Calculated properties

| Formula | Space group | Method | Remark | Result |
|---|---|---|---|---|
| WGe₂ | I4/mmm | DFT (LDA) | doubtful: it includes the strain energy of another functional's geometry | enthalpy of formation 0.02 eV atom⁻¹ |
| Zn2SSe | I41/amd | DFT (r2SCAN) | - | enthalpy of formation -0.59 eV atom⁻¹ |
| TaV₂Nb₂Si₁₀ | I4/mmm | DFT (PBEsol) | - | enthalpy of formation -0.52 eV atom⁻¹ |
| ilmenite LiNbO₃ | - | GLLB-SC | doubtful | CBM effective mass 3.13 m_e |